Calculated properties

formula  system  method  remark  result
gaseous SnOI2⁻  doublet, anion of: diiodooxotin  ωB97X-D3(BJ)  -  harm. freq. (mode 1/6, ascending) 48 1/cm; harm. freq. (mode 2/6, ascending) 105 1/cm; harm. freq. (mode 3/6, ascending) 114 1/cm; harm. freq. (mode 4/6, ascending) 174 1/cm; harm. freq. (mode 5/6, ascending) 180 1/cm; harm. freq. (mode 6/6, ascending) 669 1/cm
hydroxylated α-cristobalite SiO₂(101) (single silanols, 4.9 OH/nm²)  band of the antisymmetric C-H stretch of CH3 bonded to O (4 modes per cell) at the reacting site after the step O-H* + Si(nPr)(OMe)3 → O-Si(nPr)(OMe)2* + MeOH, cell area 1.6 nm²  rev-vdW-DF2  such values missed their lab check in r2SCAN+rVV10; the product may have lower forms  intensity-weighted average harmonic wavenumber 3022 1/cm